Simulation summary

According to r²SCAN+rVV10, Pt4Sn5 (P6_3/mmc) has a modulus of rigidity (G) of 43 GPa and an elastic modulus of 118 GPa.